Simulation summary

B2AsP in P-4m2
functional: Slack's formula on r²SCAN's elastic constants
Slack-model lattice thermal conductivity κ_L at 300 K: 185.6 W/m-K

RbAlF4 in Pmmn
functional: Slack's formula on r²SCAN's elastic constants
Slack-model lattice thermal conductivity κ_L at 300 K: 3.6 W/m-K

Al4B6O15 in R3
functional: Slack's formula on r²SCAN's elastic constants
Slack-model lattice thermal conductivity κ_L at 300 K: 13.07 W/m-K

Ba3Al3NbSi2O14 in P321
functional: Slack's formula on r²SCAN's elastic constants
Slack-model lattice thermal conductivity κ_L at 300 K: 4.6 W/m-K

LiNiVO4 in Imma
functional: Slack's formula on r²SCAN+U's elastic constants
Slack-model lattice thermal conductivity κ_L at 300 K: 8.87 W/m-K

ilmenite-type CuVO3 in R-3
functional: Slack's formula on r²SCAN's elastic constants
Slack-model lattice thermal conductivity κ_L at 300 K: 1.3 W/m-K

SrTh2Te5 in I4/mcm
functional: Slack's formula on r²SCAN+rVV10's elastic constants
Slack-model lattice thermal conductivity κ_L at 300 K: 1.6 W/m-K

CdGaPS in Pca21
functional: Slack's formula on r²SCAN's elastic constants
Slack-model lattice thermal conductivity κ_L at 300 K: 2.7 W/m-K

ceria (CeO2) in Fm-3m
functional: Slack's formula on r²SCAN's elastic constants
Slack-model lattice thermal conductivity κ_L at 300 K: 17.67 W/m-K
expt.: thermal conductivity 11.7 W/(m K) (320 K)

Sc2MoO6 in P42/mnm
functional: Slack's formula on r²SCAN+U's elastic constants
Slack-model lattice thermal conductivity κ_L at 300 K: 9.0 W/m-K

LiYF4 in I41/a
functional: Slack's formula on r²SCAN's elastic constants
Slack-model lattice thermal conductivity κ_L at 300 K: 2.4 W/m-K
expt.: thermal conductivity 6.3 W/(m K) (tetragonal, single crystal, 300 K, undoped)

MgS in F-43m
functional: Slack's formula on r²SCAN's elastic constants
Slack-model lattice thermal conductivity κ_L at 300 K: 6.1 W/m-K

MnVSbO6 in Pbcn
functional: Slack's formula on r²SCAN+U's elastic constants
Slack-model lattice thermal conductivity κ_L at 300 K: 4.0 W/m-K

CaGeO3 in P-1
functional: Slack's formula on r²SCAN's elastic constants
Slack-model lattice thermal conductivity κ_L at 300 K: 2.0 W/m-K

orthorhombic V2O5 in Pmmn
functional: Slack's formula on r²SCAN+U's elastic constants
Slack-model lattice thermal conductivity κ_L at 300 K: 3.3 W/m-K
expt.: thermal conductivity 4.4 W/(m K) (298 K)

Y2O2(O2) in C2/m
functional: Slack's formula on r²SCAN's elastic constants
Slack-model lattice thermal conductivity κ_L at 300 K: 5.0 W/m-K

SrZnOTe in P63mc
functional: Slack's formula on r²SCAN's elastic constants
Slack-model lattice thermal conductivity κ_L at 300 K: 3.8 W/m-K

YHS in P-6m2
functional: Slack's formula on r²SCAN's elastic constants
Slack-model lattice thermal conductivity κ_L at 300 K: 51.0 W/m-K

Mg2Sn3O8 in P63mc
functional: Slack's formula on r²SCAN's elastic constants
Slack-model lattice thermal conductivity κ_L at 300 K: 3.9 W/m-K

Ca2ZnN2 in I4/mmm
functional: Slack's formula on r²SCAN's elastic constants
Slack-model lattice thermal conductivity κ_L at 300 K: 13.7 W/m-K

Hg2BeTe3 in Cmc21
functional: Slack's formula on r²SCAN+rVV10's elastic constants
Slack-model lattice thermal conductivity κ_L at 300 K: 1.18 W/m-K

KAsO3 in P-1
functional: Slack's formula on r²SCAN's elastic constants
Slack-model lattice thermal conductivity κ_L at 300 K: 0.332 W/m-K

ZnBe2Te3 in Cc
functional: Slack's formula on r²SCAN+rVV10's elastic constants
Slack-model lattice thermal conductivity κ_L at 300 K: 5.4 W/m-K

Sn2Te5 in C2/m
functional: Slack's formula on r²SCAN's elastic constants
Slack-model lattice thermal conductivity κ_L at 300 K: 1.0 W/m-K

InV3O9 in C2/c
functional: Slack's formula on r²SCAN+U's elastic constants
Slack-model lattice thermal conductivity κ_L at 300 K: 1.7 W/m-K

BaMgTe2 in Pnma
functional: Slack's formula on r²SCAN+rVV10's elastic constants
Slack-model lattice thermal conductivity κ_L at 300 K: 1.7 W/m-K

Na2PO3 in C2/m
functional: Slack's formula on r²SCAN's elastic constants
Slack-model lattice thermal conductivity κ_L at 300 K: 3.0 W/m-K

Al2SbP in I-42d
functional: Slack's formula on r²SCAN+rVV10's elastic constants
Slack-model lattice thermal conductivity κ_L at 300 K: 9.26 W/m-K

Sr2ZrO4 in P42/ncm
functional: Slack's formula on r²SCAN's elastic constants
Slack-model lattice thermal conductivity κ_L at 300 K: 4.04 W/m-K

Tl3AsS3 in R3m
functional: Slack's formula on r²SCAN+rVV10's elastic constants
Slack-model lattice thermal conductivity κ_L at 300 K: 0.526 W/m-K

BaY2PdO5 in P4/mbm
functional: Slack's formula on r²SCAN's elastic constants
Slack-model lattice thermal conductivity κ_L at 300 K: 5.79 W/m-K